Computed values

1. wurtzite ZnO(0001) surface hydroxylated with 5.6 OH/nm² at bridging sites, bis(ethylcyclopentadienyl)ruthenium adsorbed on a full inhibitor layer of (dimethylamino)trimethylsilane (bound by SiMe3(NMe2) + H* → SiC3H9* + C2H7N; 2.8 per nm²), less one molecule per cell,, 1.44 nm² cell: r²SCAN+rVV10 (remark: the polar slab has an unscreened field) shortest distance from the molecule's Ru to the surface's H 2.72 Å, height of the precursor's Ru above the undisturbed layer's top heavy atom 0.8 Å, net Bader charge of the adsorbed molecule 0.01 e
2. amorphous SiO2 after drying, with exposed, strained Si and a free OH coverage of 1.4 per nm², (1-ethyl-1,4-cyclohexadiene)(ethylbenzene)ruthenium adsorbed, 1.45 nm² cell: r²SCAN+rVV10 (remark: a lower, reacted state exists; one patch of a glass that a learned potential made; the slab has a lower form) shortest distance from the molecule's Ru to the surface's H 2.80 Å, net Bader charge of the adsorbed molecule 0.05 e